Computed values

compound & case & theory & shortest bond length Hf-O [Å] & longest bond length Hf-O [Å] & bond length Hf-N (to the adsorbate) [Å] \\
\hline
hydroxylated (-111) surface of monoclinic HfO2 with 2.3 terminal and 2.3 bridging OH groups per nm² & surface Hf atom (bonded to 6 O, and to N of the adsorbate; 1.5 Å below the adsorbate-free surface's top heavy atom) beside intact adsorbed SiMe3(NMe2), 0.76 nm⁻² coverage & r2SCAN+rVV10 & 2.07 & 2.22 & 2.52 \\